DFT results

Si2N2O (Cmc2_1, No. 36), vanadium on the silicon site, charge -1, spin 1, about C1 symmetry, nucleus: N with 2 Si at 1.67 Å and 1 V at 1.95 Å, 1.95 Å from the atom with the most spin
functional: HSE06
¹⁴N HFC principal value A_ii (lowest in magnitude): -3.96 MHz
principal component of A(¹⁴N) with the second-largest magnitude: -4.41 MHz
largest-magnitude principal value of the ¹⁴N hyperfine tensor: -4.79 MHz
core contribution to A_iso(¹⁴N): -0.05 MHz

w-AlN, aluminum vacancy defect next to silicon on the aluminum site (Vac(Al)–Si(Al)), charge +1, spin 3/2, about C1 symmetry, nucleus: N with 3 Al at 1.87 to 1.89 Å, 3.52 Å from the atom with the most spin, mean of 2 alike
functional: HSE06
remark: the ground state is unsure
¹⁴N HFC principal value A_ii (lowest in magnitude): -3.23 MHz
principal component of A(¹⁴N) with the second-largest magnitude: -3.28 MHz
largest-magnitude principal value of the ¹⁴N hyperfine tensor: 33.9 MHz
core contribution to A_iso(¹⁴N): -12.3 MHz